rev-vdW-DF2//r²SCAN+rVV10 gives the reaction O-H* + ZrBr4 → O-ZrBr3* + HBr (first ligand exchange) on hydroxylated HfO2(-111) of the monoclinic phase, with 2.3 terminal and 2.3 bridging OH groups per nm² (simulation box cross-sectional area: 1.31 nm2) (remark: not checked against measurements; other bonds change too) a reaction energy from separated reactants to separated products of -1.03 eV, an E(adsorbed products before desorption) − E(separated reactants) of -1.62 eV and an energy cost of releasing the product molecule from the surface into the gas phase of 0.59 eV. HSE06 gives O_Te in Bi3SbTe6 in R-3m (at the 6c lattice site of an ordered alloy, surrounded by 3 bismuth atoms averaging 3.07 Å from the site) (remark: a lower state may be missing; this method missed its lab check) a single stable charge state of the dopant of 0.00 e. PBEsol on r²SCAN geometries predicts that dissolved Bi in RuAl in Pm-3m (rich limits set by the pure elements or spontaneous vacancies, ignoring other compounds) (remark: the same calculation in r2SCAN missed its lab check; may not be converged with the cell's size; this route is in doubt) has a Ru-rich equilibrium activation enthalpy of diffusion via V_Ru, with its most stable site as the zero of energy of 5.14 eV and an activation energy for Ru-vacancy-mediated diffusion at equilibrium under Al-rich conditions, referenced to the most stable site of 2.77 eV. PBEsol ΔSCF on r²SCAN+rVV10 geometries gives a surface O atom (bonded to 3 La, and to Si of the adsorbate; 0.6 Å above the adsorbate-free surface's top heavy atom) beside reacted SiCl4 (split into Cl3Si (on La and O) and Cl (on La)) on hexagonal La2O3 with a bare (0001) surface (adsorbate coverage of 0.83 per nm²) (remark: its lab check passed, but had no case like this; other products may be lower; a little less sure, as it converged slowly) an O 1s core ionization energy (relative to the vacuum level of the surface with no adsorbate, calibrated using one experimental peak) of 536.07 eV. HSE06 predicts that Ru on Ge's site in rutile GeO2 in P42/mnm (charge 0, spin 1, about D2h symmetry, nucleus: O with 3 Ge at 1.88 to 1.91 Å, 3.93 Å from the atom with the most spin, mean of 8 alike) has a smallest-magnitude principal value of the ¹⁷O hyperfine tensor of -0.49 MHz, an oxygen-17 hyperfine interaction tensor eigenvalue with the middle absolute value of -0.53 MHz, an oxygen-17 hyperfine interaction tensor eigenvalue farthest from zero of -1.67 MHz and a core-polarization contribution to the ¹⁷O isotropic hyperfine coupling constant of 0.18 MHz. RPBE//rev-vdW-DF2 predicts that the dissociation step *Ti(CH3)Cl2 → *TiCl2 + *CH3 on the (100) facet of TiN terminated by both N and Ti has a barrier height from the adsorbed reactant to the transition state of 1.27 eV. HISS gives a threefold-coordinated Si atom with one dangling bond and three Si neighbours, near the interface between Al2O3 and Si(001) (0.5 Å into the Si from interface 2, the lower (001) face of Si against Al2O3, total charge 0, reaction: Si-H + H2O → Si-OH + H2) (remark: one path at one site in one model; the reactants have a lower arrangement; not checked against measurements) a forward reaction barrier of 2.07 eV and an energy of the final state relative to the initial state of -0.26 eV. r²SCAN on HSE06 geometries gives Mn_Ti in anatase (TiO2) (charge +1, spin 2, about Cs symmetry, nucleus: Ti with 6 O at 1.91 to 1.99 Å, 3.0 Å from the atom with the most spin) (remark: a lower, rearranged state exists; a state with opposed spins is lower; the ground state is unsure) a ∫(ρ↑ − ρ↓) dV over the atom's Voronoi cell of 0.009 electrons. r²SCAN ΔSCF predicts that a Ga atom (with a share of the trapped electrons; neighbours O at 1.88, 1.91 and 2.06 Å; nearest metal In at 2.65 Å; 1.59 Å from the defect) at an O vacancy with one H 2.9 Å away (charge -1; as H on metal; the missing O was bonded to 2 In, 1 Ga and 1 Zn; the metals nearest to the vacant site are Ga at 1.6 Å, In at 1.9 Å, Zn at 2.3 Å, In at 2.3 Å and Zn at 3.0 Å) in amorphous phase of In-Ga-Zn-O with 2:1:1 cation stoichiometry (remark: not checked against measurements; a learned potential made the glass; it may ionize in a larger cell; metals trap two of the electrons, and in HSE06 such forms are almost never as stable as charge +1; without the cell's charged background, about 0.2 eV higher per unit of positive charge) has a ΔEB(Ga 2p) with respect to the pristine-film Ga average of -0.40 eV. optB88-vdW//rev-vdW-DF2 gives SiH3Cl adsorbed on the Br-precovered (6.5 nm⁻²), Si-terminated (112) surface of tetragonal MoSi2 (slab area 1.24 × 10⁻¹⁴ cm² per cell) (remark: the same calculation in rev-vdW-DF2 missed its lab check on clean surfaces; the surface itself rearranges; the layer has a lower arrangement that the search missed) an adsorption energy ΔE_ads (exothermic negative) of -0.46 eV and a shift in adsorption energy vs. the clean surface (positive if weaker) of -0.06 eV. HSE06 predicts that P_As in ordered Ga0.875Al0.125As in F-43m (ordered alloy, 16e site, first shell of 1 Al and 3 Ga atoms, mean neighbour distance 2.45 Å) has a single stable charge state of the dopant of 0.00 e. ωB97M-V/SMD//B3LYP-D4 predicts that the earliest intermediate in the solution-phase (aqueous) Si-Si bond cleavage of Si(SiH3)(OH)2-SiH3 (silicon cluster model) by OH⁻ (6 further explicit waters, etchant at 1 mol/L, associative path; at this point: adduct) has a Wiberg bond order (WBO) of the silicon–silicon bond to the leaving group of 0.85, an IAO partial charge of the central Si of 1.22 e and an intrinsic atomic orbital (IAO) charge of the departing silicon of 0.24 e. r2SCAN predicts that Re_Al in sapphire (Al2O3) (total magnetic moment 0 μB for q = +4 and 1 μB for q = +3) (remark: an unsure charge correction; such energies were too low in their lab check) has an Eem^vert (e⁻ capture, initial q = +4) of 6.15 eV and a vertical optical ionization energy, hole to the valence band, initial charge state +4 of 1.00 eV. HSE06-D3(BJ)//r²SCAN+rVV10 predicts that the etch step (*Ge)GeF3 → *GeF + GeF2(g) (GeF2 leaving; once the site has reacted with 2 F2) on Si0.5Ge0.5(100)-(2×1) slab with every dimer atom bonded to a single F (periodic surface cell, 1.22 nm² in area) (remark: r2SCAN+rVV10 missed its lab check on barriers; one random arrangement of the alloy; other bonds change too) has an activation energy Ea of 1.31 eV, a reverse barrier from an intermediate of 0.87 eV and an overall energy barrier, desorption included (largest energy rise from any state to any later state) of 1.49 eV. B3LYP-D4/C-PCM with 12 explicit outer waters gives [Zr(C6H10NO4)(OH)(H2O)2](aq) (capped octahedral, singlet, ligand bound by 2 alcohol O, 1 amine N and 1 carboxyl O; ligand, in any protonation state: bicinate) a number of HOH···solute hydrogen bonds from the outer waters of 7. r²SCAN-D4/SMD//B3LYP-D4 gives Si(SiH3)3-H + HF (Si-H cleavage in water, Si cluster model) (with 2 extra explicit water molecules and 1 M etchant, via a direct route with no adduct, other than the lowest route identified) (remark: this method missed its lab check) an effective activation Gibbs energy at 25 °C (maximum rise above the lowest preceding minimum, reactants included) of 136.9 kJ/mol. ωB97M-V/SMD//B3LYP-D4 gives the third transition state in the aqueous cleavage of the Sn-O bond of Sn(CH3)(OH)2-OSn(OH)2CH3 (a cluster model of a tin-oxo resist) by two HF (3 further explicit waters, etchant at 1 mol/L, its parts already together, a path on which the metal first binds the new group; at this point: Sn-O breaks) a Sn–O(leaving group) Wiberg bond index of 0.08, an IAO partial charge of the central Sn of 1.93 e and an intrinsic atomic orbital (IAO) charge of the departing oxygen of -0.90 e. r²SCAN+rVV10 predicts that SiH3(NMe2) adsorbed on bare WC(0001), ending in W (coverage 1.14 per nm², intact) has a shortest Si_ads–W_surf bond distance of 2.54 Å, a shortest N_ads–W_surf bond distance of 2.31 Å, a shortest H_ads–W_surf bond distance of 1.83 Å, a largest change in silicon-hydrogen bond length on adsorption of 0.222 Å, a largest change in silicon-nitrogen bond length on adsorption of 0.108 Å and a largest change in carbon-nitrogen bond length on adsorption of 0.025 Å. r²SCAN+rVV10//rev-vdW-DF2 gives the reaction Sc(acac)3* → Sc(CH3C(O)CHC(CH2)O)(acac)2* + H* on Al/Sc-terminated Al3Sc(111) precovered with 15.3 Al per nm² (2.03 nm² cell, acac: acetylacetonate) (remark: the same calculation in rev-vdW-DF2 missed its lab check on clean surfaces' barriers; the surface itself rearranges; the layer rearranges into a higher form than its reference, and a lower one may exist; it binds differently on the clean surface) a transition-state energy relative to that on the clean surface, both referenced to the gas phase of 1.47 eV. BEEF-vdW on rescaled rev-vdW-DF2 geometries gives one magnesium atom incorporated on the titanium sublattice of TiSi at 3.1 Å below the Si/Ti-terminated (210) face (axes labelled so that b < c < a) (remark: the same calculation in rev-vdW-DF2 missed its lab check on pure metals) an E_sub (Mg replacing Ti, solid Mg and Ti as references) of 2.18 eV and a ΔE_seg (this site minus the equivalent site at 5.1 Å depth) of -0.17 eV. r²SCAN with a full core hole predicts that an O atom (neighbours Ga at 1.86 Å (which has 5 O), Ga at 1.88 Å (4 O), Ga at 2.01 Å (4 O); 2.1 Å from the defect) at an O vacancy (charge +2; the missing O was bonded to 3 Ga; nearest metals Ga at 1.9 Å, Ga at 2.2 Å, Ga at 2.9 Å, Ga at 3.0 Å and Ga at 3.2 Å) in amorphous Ga2O3 (remark: such values missed their lab check; a learned potential made the glass; includes a lasting rearrangement of the glass) has a change in oxygen K-edge X-ray absorption onset energy from that of the same atom without the defect of 0.25 eV and a centre-of-gravity shift of the O K-edge absorption spectrum with respect to the same atom in the defect-free cell of -0.13 eV. HSE06 gives an O vacancy with added N near the interface of amorphous ZrO2 on amorphous SiO2 (0.3 Å into the amorphous ZrO2 from interface 1) (remark: one site in one model; this method missed its lab check) an isotropic hyperfine coupling constant A_iso of the 14N nucleus with the most spin density, charge state +4 of 31.1 MHz. HSE06 predicts that the (Sc_Hf–Y_Zr) defect complex in ordered Hf0.5Zr0.5O2 in Pc (polar orthorhombic phase, Hf and Zr in alternate (001) planes, charge -1, spin 1/2, about C1 symmetry, nucleus: Hf with 7 O at 2.04 to 2.22 Å, 2.17 Å from the atom with the most spin) (remark: this charge is never the stable one; the isotropic part lacks core polarization) has a smallest-magnitude principal value of the ¹⁷⁷Hf hyperfine tensor of -17.9 MHz, a principal component of A(¹⁷⁷Hf) with the second-largest magnitude of -19.2 MHz and a ¹⁷⁷Hf principal hyperfine coupling constant (largest in magnitude) of -20.6 MHz. HSE06 on r²SCAN geometries predicts that an O atom (bonded to 1 Ga and 2 Zn at 1.84 to 1.96 Å) (the higher in coupling of 2 such) in non-crystalline Ga-Zn oxide of metal composition Ga:Zn = 1:5 (non-defective cell, melt-quench realization 4) (remark: such values missed their lab check; a learned potential made the glass) has a ¹⁷O quadrupole coupling constant (C_Q) of 5.72 MHz. harmonic transition-state theory on r²SCAN+rVV10//rev-vdW-DF2 predicts that the reaction CH3OH* → CH3* + OH* on Ru(0001) precovered with 1.9 (MeCp) per nm² (slab area 1.59 × 10⁻¹⁴ cm² per cell) (remark: the same calculation in rev-vdW-DF2 missed its lab check on clean surfaces' barriers) has a lg(k_fwd/s⁻¹) at 200 °C of -0.7, a lg(k_fwd/s⁻¹) at 300 °C of 1.8, a lg(k_fwd/s⁻¹) at 400 °C of 3.5, a log10 of the reverse reaction rate per site in s⁻¹ at unit coverages and 300 °C of -8.4 and a log10(reaction probability per collision from the gas) at 300 °C, site blocking by the layer ignored of -8.4. r²SCAN-D4//rev-vdW-DF2 predicts that the conversion 2 Dy(C5H5)2Cl (solid) → Dy2C20Cl2H20 (gas) (chain structure, space group P212121, 4 formula units per primitive cell) (remark: the same calculation in rev-vdW-DF2 missed its lab check on differences between like compounds) has an E_sub (no ZPE or thermal corrections) of 132.7 kJ/mol and an enthalpy of sublimation at 298 K of 126.5 kJ/mol. r²SCAN+rVV10 gives a freestanding (111)-oriented monoclinic HfO2 (P21/c) thin film with a thickness of 6 cation layers (bare slab, 2 Gd_Hf + 1 V_O per 49 Å² cell, Gd in the topmost cation layer) (remark: not checked against measurements) an energy to dissolve cubic bixbyite Gd2O3 in the host and precipitate monoclinic HfO2 of -0.436 eV per Gd and a doping-induced shift of the dopant-side vacuum level relative to the far-side vacuum level of -0.32 eV. PBEsol + non-self-consistent spin-orbit coupling on rescaled r²SCAN geometries predicts that ZrAl3 in I4/mmm (D0₂₃ structure) has a bulk DOS at the Fermi level of 0.256 states/(eV atom). PBEsol on r²SCAN geometries predicts that Pd diffusion via vacancies in AlTi2N in P63/mmc (replacing aluminum, with an aluminum-site vacancy as its partner) (remark: the same calculation in r2SCAN missed its lab check; diffusion in real samples may be far faster) has an Ea for diffusion, equilibrium cv, vs. bulk Al of 4.04 eV. PW6B95-D3(BJ)//ωB97X-D3(BJ) predicts that the reactant-side complex in the gas-phase protolytic ligand exchange Ti(CH3)Cl3 + HN(CH3)2 → Ti(N(CH3)2)Cl3 + CH4 (S = 0) (remark: not checked against measurements) has a H(298 K) − ΣH(free reactants, 298 K) of -70.2 kJ/mol. ωB97M-V/SMD//B3LYP-D4 gives NH3-assisted aqueous hydrolysis of the Si-O bond of Si(OH)3-OGe(OH)3 (a cluster model of SiGe's oxide) (3 additional explicit water molecules, 1 M etchant, associative mechanism) (remark: this method missed its lab check; the change with temperature is unreliable) an effective activation Gibbs energy at 80 °C (maximum rise above the lowest preceding minimum, reactants included) of 66.6 kJ/mol and a log10 of the Eyring rate constant per bond (s⁻¹) at 80 °C and 1 M etchant of 3.0. PBE0-D3(BJ) on r²SCAN+rVV10 geometries predicts that the reaction Hf-O + NH3 → Hf-NH2 + H-O of one molecule with one Hf-O bond in a-HfAl2O5 (attack at the Hf of one HfO6 unit, 1.96 Å bond picked for low final-state energy, leaving O shared by 2 Hf with a bridging angle of 139°) (remark: a learned potential made the glass) has a calculated HOMO–LUMO gap at Γ of the initial molecule-free cell of 6.58 eV, a calculated Γ-point electronic gap of the cell in the initial state (molecule in place, not yet reacted) of 6.05 eV and a calculated band gap Eg of the simulation cell (Γ point, product) of 6.68 eV.